## rhombohedral GaCrO<sub>3</sub> in R-3
r2SCAN+U results
bulk modulus: 234 GPa

## rhombohedral CdTiO<sub>3</sub>
r²SCAN results
magnetic moment: 0.00 μB per atom

## Ca2PbO4 in Pbam
r²SCAN results
density: 6.04 g/cm³
energy above competing phases: -41 meV/atom
cohesive energy: 4.98 eV/atom

## spinel ZnSc<sub>2</sub>S<sub>4</sub>
r2SCAN+rVV10 results
density: 3.29 g/cm³
energy above competing phases: 2 meV/atom
cohesive energy: 5.06 eV/atom